amorphous As34In6Se60
functional: r2SCAN+rVV10
remark: a learned potential made the glass
harmonic heat capacity (500 K): 0.307 J/(g K)
harmonic heat capacity (600 K): 0.309 J/(g K)

a-(SnO₂)₀.₈₂₄(In₂O₃)₀.₁₇₆
functional: r2SCAN+rVV10
remark: a learned potential made the glass
density: 6.598 g/cm³
Young's modulus: 122.315 GPa
mean coordination of the cations: 5.758
mean bond length: 2.090 Å
formation energy: -1.746 eV/atom